Simulation summary

MgNi₄O₈ [R3̄m]
functional: r²SCAN+U
lowest linear thermal expansivity αL in any direction at room temperature computed with r2SCAN+U: 5.2 10⁻⁶/K
largest principal coefficient of thermal expansion α_max at room temperature from r2SCAN+U: 9.8 10⁻⁶/K